AgSbSe3 in No. 63; r2SCAN meta-GGA; formation energy from the elements -0.07 eV atom⁻¹
Ca10CuAg in No. 139; r2SCAN+SOC; formation energy from the elements -0.04 eV atom⁻¹
bixbyite Al2O3; DFT (PBEsol); formation energy from the elements -3.06 eV atom⁻¹ [experimental value: Al2O3 (α, R-3c): formation enthalpy = -1677 kJ/mol]
Na2Li3InO4 in No. 5; r2SCAN meta-GGA; formation energy from the elements -1.68 eV atom⁻¹